Computed values

We ran r2SCAN+D4 on trigonal HfTiS4 (space group P-3m1) and found that its ρ is 4.63 g/cm^3 and its energy relative to competing phases is 24 meV atom⁻¹.